Computed values

Calculations on a 3C-SiC crystal (F-43m) with 1.5×10²¹ vanadium atoms per cubic centimeter incorporated on 3.12% of its carbon sites (periodic array of neutral dopants, at the undoped r2SCAN lattice, site symmetry 3m, no spin-orbit coupling) with LAK on r²SCAN geometries (remark: not checked against measurements; the valence band edge is ill-defined) yield a calculated mean position of the second-lowest majority-spin-channel impurity band within the gap with respect to the valence-band top of 1.44 eV, a calculated second-lowest majority-spin gap impurity band minimum relative to the VBM of 1.15 eV, a calculated maximum energy of the second-lowest majority-spin in-gap impurity band above the VBM of 1.60 eV, a filling fraction of the second-lowest in-gap impurity band in the majority-spin channel of 100 %, a fraction of the second-lowest majority-spin impurity band in the gap localized on V of 63 % and a weight of the second-lowest majority-spin in-gap impurity band on the atoms neighboring V of 7 %.
Calculations on Mn-doped 4H-SiC (P6₃mc, 1.3×10²¹ cm⁻³, 2.78% of Si sites substituted) (periodic array of neutral dopants, site beside 4 C (quasi-cubic), at the undoped r2SCAN lattice, site symmetry 3m, no spin-orbit coupling) with r²SCAN (remark: not checked against measurements; another form is close in energy, and other methods may prefer it) yield a calculated mean position of the second-lowest majority-spin-channel impurity band within the gap with respect to the valence-band top of 1.54 eV, a calculated second-lowest majority-spin gap impurity band minimum relative to the VBM of 1.20 eV, a calculated maximum energy of the second-lowest majority-spin in-gap impurity band above the VBM of 1.67 eV, a filling fraction of the second-lowest in-gap impurity band in the majority-spin channel of 8 %, a fraction of the second-lowest majority-spin impurity band in the gap localized on Mn of 48 % and a weight of the second-lowest majority-spin in-gap impurity band on the atoms neighboring Mn of 26 %.